formula & space group & case & functional & remark & metastable (0/-) level relative to the valence band maximum [eV] \\
\hline
monoclinic HfO2 & P21/c & Lu on Hf's site next to Lu on Hf's site & r2SCAN & the host may rearrange around Lu_Hf–Lu_Hf(0) & 0.42 \\